1. InAl3AsSb3 in R3m: PET-OMat-S (machine-learned potential) cell volume per atom 29.9 Å3/atom
2. L12 Pt$_3$Al, -1.2% biaxial strain in the (001) plane: GGA-PBEsol cell volume per atom 14.4 Å3/atom
3. trigonal CsScGeBr$_6$ in P312, #149, at 1 GPa: r²SCAN cell volume per atom 36.8 Å3/atom
4. trigonal Nb$_4$Ta$_3$Mo$_2$ intermetallic in P$\bar{3}$m1, #164: HISS cell volume per atom 17.3 Å3/atom
5. hexagonal Ru$_4$SnN$_2$O in P$\bar{6}$m2, #187: PET-OMat-S (machine-learned potential) cell volume per atom 12.3 Å3/atom
6. spinel MgIn$_2$O$_4$ in Fd$\bar{3}$m, #227: HSE cell volume per atom 12.8 Å3/atom
7. monoclinic Sc$_4$SiGe$_3$ in Cm, #8: GGA-PBEsol cell volume per atom 18.3 Å3/atom
8. orthorhombic potassium sodium silver telluride (K$_3$NaAg$_2$Te$_3$) in Amm2, #38: HSE cell volume per atom 30.4 Å3/atom